1. GaAl2B2N5 in Cm, No. 8, +1% [001] uniaxial strain: DFT (PBEsol) maximum first-shell N–neighbour separation r_max 1.918 angstrom, average lateral strain -0.294 %
2. Y6ScInN8 in P2/m, No. 10, under biaxial strain of +0.5% in the (001) plane: DFT (PBE) maximum first-shell N–neighbour separation r_max 2.464 angstrom, out-of-plane strain ε_⊥ for the (001) orientation -0.247 %
3. Sc5InN6 in P2/m, +1% uniaxial strain along [010]: DFT (PBE) maximum first-shell N–neighbour separation r_max 2.336 angstrom, average lateral strain -0.197 %
4. GaAlNP in Pmm2, +1% biaxial strain in the (010) plane: DFT (PBE) maximum first-shell N–neighbour separation r_max 2.094 angstrom